PBEsol on HSE06 geometries predicts that Pd on Al's site in wurtzite AlN (P63mc) (charge +1, spin 1, about C3v symmetry) has a spin population summed over all Al atoms of 0.11 electrons, a spin population summed over all N atoms of 1.14 electrons and a spin population summed over all Pd atoms of 0.76 electrons.

r2SCAN on HSE06 geometries gives Cl on O's site next to Ga on Al's site in alpha-Al2O3 (R-3c) (charge +2, spin 1/2, about C1 symmetry) a spin population summed over all Al atoms of -0.02 electrons, a spin population summed over all Cl atoms of 0.01 electrons, a spin population summed over all Ga atoms of 0.00 electrons and a spin population summed over all O atoms of 1.01 electrons.